Computed values

Calculations on the reaction MoCl5 → MoCl4* + Cl* on bare a-Al₂O₃ (supercell area 1.11 nm², p_gas = 10 Pa) with transition-state theory on HSE06-D3(BJ)//r2SCAN+rVV10 (remark: r2SCAN+rVV10 missed its lab check on sticking probabilities; an upper limit; no saddle was found; one patch of a glass that a learned potential made; the adsorbed molecule has a nearly broken bond) yield a base-10 logarithm of the per-site net rate in s⁻¹ at 150 °C, assuming no competing reactions of 4.2, a base-10 logarithm of the per-site net rate in s⁻¹ at 250 °C, assuming no competing reactions of 4.1, a base-10 logarithm of the per-site net rate in s⁻¹ at 350 °C, assuming no competing reactions of 4.1 and a base-10 logarithm of the per-site net rate in s⁻¹ at 450 °C, assuming no competing reactions of 4.1.
With transition-state theory on rev-vdW-DF2//r2SCAN+rVV10, we obtain for the reaction Hf(OtBu)4 → C16H35HfO4* + H* (by C-H scission; Hf(OtBu)4 = tetrakis(tert-butoxo)hafnium) at a full inhibitor layer of (dimethylamino)trimethylsilane (bound by SiMe3(NMe2) → SiC5H14N* + ½ H2; 2.0 per nm²) on clean W(110) (supercell area 1.48 nm², p_gas = 10 Pa) (remark: not checked against measurements; assumes that the H is carried off; with estimated vibrations) a base-10 logarithm of the per-site net rate in s⁻¹ at 150 °C, assuming no competing reactions of -19.9, a base-10 logarithm of the per-site net rate in s⁻¹ at 250 °C, assuming no competing reactions of -17.5 and a base-10 logarithm of the per-site net rate in s⁻¹ at 350 °C, assuming no competing reactions of -15.8.
With transition-state theory on HSE06-D3(BJ)//r2SCAN+rVV10, we obtain for the reaction Hf(NMe2)4 → HfC8H24N4(H)* (in which the surface's O-H bond parts, with what it took from the surface in brackets; Hf(NMe2)4 = tetrakis(dimethylamido)hafnium) at a full inhibitor layer of aniline (bound by aniline + OH* → C6H6N* + H2O; 4.2 per nm²), less one molecule per cell, on a-HfO₂ (6.7 OH/nm²) (supercell area 1.19 nm², p_gas = 10 Pa) (remark: not checked against measurements; from a constrained structure, not a true saddle; one patch of a glass that a learned potential made; the product can fall back, so it assumes a further step that takes 1 s; with estimated vibrations) a base-10 logarithm of the per-site net rate in s⁻¹ at 150 °C, assuming no competing reactions of -8.2, a base-10 logarithm of the per-site net rate in s⁻¹ at 250 °C, assuming no competing reactions of -10.7 and a base-10 logarithm of the per-site net rate in s⁻¹ at 350 °C, assuming no competing reactions of -12.3.
With transition-state theory on optB88-vdW//r2SCAN+rVV10, we obtain for the reaction [C6H5S]* + MoO2Cl2 → Cl* + [C6H5S]MoO2Cl at a full inhibitor layer of benzenethiol (bound by PhSH + NH2* → C6H5S* + NH3; 3.4 per nm²) on a-Si₃N₄ surface bearing 4.3 NH₂ groups and 4.3 NH groups per nm² (supercell area 1.16 nm², p_gas = 10 Pa) (remark: not checked against measurements; its edge-sharing tetrahedra may be unusually reactive; one patch of a glass that a learned potential made; the slab has a lower form; with estimated vibrations) a base-10 logarithm of the per-site net rate in s⁻¹ at 250 °C, assuming no competing reactions of -10.3, a base-10 logarithm of the per-site net rate in s⁻¹ at 400 °C, assuming no competing reactions of -8.3 and a base-10 logarithm of the per-site net rate in s⁻¹ at 550 °C, assuming no competing reactions of -7.0.